Computed values

r2SCAN on HSE06 geometries predicts that a Li substitutional on Ga in GaN (charge +1, spin 3/2, about Cs symmetry, nucleus: Ga with 4 N at 1.92 to 1.95 Å, 1.95 Å from the atom with the most spin, mean of 4 alike) (remark: a lower, rearranged state exists; the ground state is unsure; the isotropic part lacks core polarization; in a test radical the isotropic part was over 25% off the all-electron value) has an isotropic hyperfine parameter a(⁶⁹Ga) of -35.4 MHz and an axial hyperfine coupling constant b of ⁶⁹Ga (with A∥ = a + 2b) of 0.60 MHz.